DFT results

1. single Pt atom on suspended pristine single-layer 1H-WSe2, 4% biaxial tension applied, at the top of the penetration barrier: r2SCAN+rVV10 (remark: the spin state depends on the k-mesh; the top is a crossing of two electronic states) Hirshfeld spin moment of Pt 0.06 μB, total magnetisation 2 μB